Simulation summary

Crystal & Space group & System & Theory & Result \\
\hline
rock-salt HfN & - & -2.4% biaxial strain parallel to (001) & PBE & frequency of the lowest Γ-point optical mode (negative values denote imaginary frequencies) 459.4 1/cm \\
In2GaAlN4 & Cm & - & vdW-DF2 & average electron effective mass 0.12 m_e \\
Hg2NaAlAs2 & Ibam & - & MACE-MPA-0 (machine-learned potential) & average volume per atom 26.0 A^3/atom \\
L12 PdFe3 & - & - & PBE & D(E) averaged from about 0.2 eV below to about 0.2 eV above EF 1.131 states/eV per atom; Fermi-surface average of vF 3.057 10⁵ m/s; spin polarization P close to the Fermi level -74.43 %; largest single-site spin moment (m_max) 2.766 Bohr magnetons \\